DFT results

Compound  Space group  Theory  Result
Hf2TaFe5B2  #127  DFT-r2SCAN  magnitude of e²qQ/h at the Ta site 366 MHz; position of the highest-frequency peak in the tantalum NQR spectrum 78.5 MHz; electric field gradient V_zz at B -0.13 ×10²¹ V/m²; B quadrupolar asymmetry parameter η_Q 0.83; magnitude of e²qQ/h at the B site 0.128 MHz; position of the highest-frequency peak in the boron NQR spectrum 0.071 MHz
Rb6CrF12  #2  DFT-HSE06  computed band gap E_g 2.70 eV
InCrSe2  #160  DFT-r2SCAN  ρλ product along the least favorable axis 75.8 ×10⁻¹⁶ Ω m²; transport spin polarization 53 %
V3Cr3Ga2  #25  DFT-r2SCAN  mean atoms-in-molecules (AIM) basin volume for V 11.9 Å3; mean atoms-in-molecules (AIM) basin volume for Cr 13.0 Å3; mean atoms-in-molecules (AIM) basin volume for Ga 16.6 Å3
CsCrF3  #140  DFT-HSE06  computed direct gap E_g^dir 4.41 eV
CsBaPuO4  #107  r2SCAN+U  ΔH_f -2.84 eV atom⁻¹
NiPdNbTe3  #11  r2SCAN+rVV10  mean Bader charge on nickel atoms -0.23 e; mean Bader charge on palladium atoms -0.31 e; mean Bader charge on niobium atoms 1.31 e; mean Bader charge on tellurium atoms -0.26 e
C10H6B2N4F4  #12  DFT-HSE06  computed band gap E_g 4.84 eV